Crystal; Symmetry; Theory; Remark; Formation energy [eV per atom]
As₂Ga₃InSb₂; R3m; LAK; doubtful: it includes the strain energy of another functional's geometry; -0.34